Computed values

[HSE06] Na4SeO5 (I4): calculated band gap E_g = 3.35 eV